Simulation summary

Q: What does hybrid DFT (HSE06) give for Sn4PSe3 (1 0 0) (space group I4/mmm) (5.8 Å film) (remark: doubtful)?
A: The density of states within about 0.2 eV of the Fermi level is 0.316 states/eV per atom.